Simulation summary

formula; system; functional; remark; result
free-standing TiO2 in the rutile structure (P42/mnm, (001) slab, thickness = 3 cation layers); bare, held to its symmetry; r²SCAN+rVV10; "not checked against measurements; keeps its phase only while its symmetry is held"; "layer-averaged cation Bader charge (cation layer 1 from the surface, mean of top and bottom) 2.22 e; layer-averaged cation Bader charge (cation layer 2 from the surface, mean of top and bottom) 2.36 e"
hydrolytic cleavage of the silicon–oxygen bond of the SiO2 model compound Si(OH)2F-OSi(OH)3 facilitated by aqueous NH3; 3 further explicit waters, etchant at 1 mol/L, associative path; r²SCAN-D4/SMD//B3LYP-D4; "this method missed its lab check; the change with temperature is unreliable"; lg(k/s⁻¹) per bond from Eyring theory at 80 °C and c(etchant) = 1 mol/L 6.1
the reaction AlH3I* + Cu* → AlH2I* + CuH* on Al-terminated θ-CuAl2(001); -; harmonic transition-state theory on r²SCAN+rVV10//rev-vdW-DF2; the same calculation in rev-vdW-DF2 missed its lab check on barriers; log10 of the reverse rate coefficient in s⁻¹ per surface site at 300 °C, for unit coverages of the reacting species 11.8
a-InGaO (In:Ga = 1:1); "In atom (bonded to 6 O; 2.73 Å from the defect) at interstitial H (charge +1; as a hydroxyl; nearest metals In at 2.7 Å, In at 2.7 Å, In at 2.7 Å, Ga at 3.0 Å and In at 3.3 Å)"; LAK on r²SCAN geometries; "such values missed their lab check, which had only other elements; a learned potential made the glass"; ¹¹⁵In quadrupolar coupling constant C_Q 144 MHz
gaseous SeMeCl; name: chloro(methyl)selenium; CCSD(T)//ωB97X-D3(BJ); not checked against measurements; "vertical ionization potential 8.90 eV; AIE 8.83 eV; electron affinity (adiabatic) 1.39 eV; vertical detachment energy of the anion 2.72 eV"
GaN(11-20) clean surface; neutral O atom on N's site, 1.14 nm² cell; r²SCAN+rVV10; -; "Bader charge of the O atom (in the top atomic layer) -1.32 e; Bader charge of the O atom (in the third atomic layer) -1.35 e; Bader charge of the O atom (in the fourth atomic layer) -1.35 e; Bader charge of the O atom (in the fifth atomic layer) -1.35 e"
t-HfO2 (space group P42/nmc) with 6.25% Si placed in adjacent cation planes in turn, the planes perpendicular to c of the polar phase; stress-free, Hf30Si2O64 cell; PBEsol; "the same calculation in r2SCAN+rVV10 missed its lab check; the tetragonal cell is distorted, and is tetragonal only on average"; ΔE relative to the polar Pca2_1 phase -9.1 meV per formula unit
hydrogenated amorphous silicon carbon nitride (SiCN:H) with 39 at.% H (model composition Si36N22C28H54); reaction Si-CH3 + HCl → Si-Cl + CH4 of one molecule with one Si-CH3 bond, mean over 3 typical bonds; r²SCAN+rVV10; "barely checked against measurements; the glass is a bond-switching model; probably about 0.2 eV too low, to judge by coupled cluster on molecules; many such bonds gave no path; at some sites a higher saddle may lie on the way"; "relative TS energy ΔETS (w.r.t. the gas-phase reactant and guest-free glass) 1.18 eV; activation energy relative to the molecule's lowest-energy state next to the bond 1.67 eV"
gas-phase reaction TiCp2F2 → TiCp2F + F; -; a collision-limit estimate on ωB97M(2)//PBE0-D3(BJ); not checked against measurements; "log10 of an upper bound on the high-pressure rate constant in s⁻¹ at 200 °C -33.1; log10 of an upper bound on the high-pressure rate constant in s⁻¹ at 300 °C -24.2; log10 of an upper bound on the high-pressure rate constant in s⁻¹ at 400 °C -18.0"
bare Ru(0001); "O atom (in C2H3O; bonded to C, and to Ru of the surface) of reacted MeCHO (split into C2H3O (on Ru) and H (on Ru)), coverage 0.99 per nm²"; r²SCAN ΔSCF on r²SCAN+rVV10 geometries; "not checked against measurements; other products may be lower"; "core-level O 1s binding-energy shift (relative to O bonded to C in gaseous MeCHO, after adding the adsorbate-free surface's work function) -2.53 eV; initial-state part of the O 1s shift (relative to O bonded to C in gaseous MeCHO, after adding the adsorbate-free surface's work function) 1.75 eV; final-state (screening) part of the O 1s shift (relative to O bonded to C in gaseous MeCHO, after adding the adsorbate-free surface's work function) -4.28 eV"
Ge-doped rutile TiO2 (5 Ge replacing Ti in 8 formula units); one quasi-random cell, stress-free, space group Immm, the ideal rutile cell's axes a ≤ b, single domain at 0 K and fixed strain; LDA; "the same calculation in r2SCAN+rVV10 missed its lab check; undoped rutile TiO2 comes out much too soft"; "static relative permittivity εr (lowest principal value) 23.8; intermediate principal static relative permittivity 37.1; static dielectric constant εs (largest principal component) 39.3"
low-density amorphous InGaZnO4 (5.53 g/cm³); "Ga atom (bonded to 4 O; 4.00 Å from the defect) at an O vacancy holding two H (charge 0; as two H on metals; the missing O was bonded to 2 In and 1 Zn; nearest metals In at 2.0 Å, Zn at 2.1 Å, In at 2.1 Å, Zn at 3.6 Å and Zn at 3.6 Å)"; LAK on r²SCAN geometries; "such values missed their lab check; a learned potential made the glass"; ⁷¹Ga quadrupolar coupling constant C_Q 11.2 MHz